Calculated properties

compound	symmetry	case	theory	total magnetic moment per atom [μ_B/atom]
FeNbSe₄	P6̄m2, no. 187	biaxially strained by +1.2% in the (0001) plane	r²SCAN	0.34
C15 Co₂Ta	-	+2.4% [001] uniaxial strain	PBE	0.24
Ba₂O₆RuTa	Fm3̄m, no. 225	-	LDA	0.09
TbCo2Ni3	Cmmm	-1% biaxial strain in the (100) plane	PBEsol	1.60